Computed values

CaGeSr [Pnma], (001) slab by r²SCAN → r2SCAN E_ads(CH4, molecular) -0.13 eV
Y7Te2 [Pnma], (100) surface by r²SCAN → r2SCAN E_ads(CH4, molecular) -0.13 eV
HfSi2Zr2 [P4/mbm], (001) slab by r²SCAN → r2SCAN E_ads(CH4, molecular) -0.18 eV
Cl3La3Si [I4132], (110) slab by r²SCAN → r2SCAN E_ads(CH4, molecular) -0.25 eV
O6RuSr4 [R-3c], (11-20) slab by r²SCAN → r2SCAN E_ads(CH4, molecular) -0.18 eV
Cs2MnTe2 [Ibam], (010) slab by r²SCAN → r2SCAN E_ads(CH4, molecular) -0.07 eV
Mg3Ni2Ti [Fd-3m], (111) slab by r²SCAN → r2SCAN E_ads(CH4, molecular) -0.21 eV
barium manganese niobate [P-3m1], (01-12) slab by r²SCAN → r2SCAN E_ads(CH4, molecular) -0.16 eV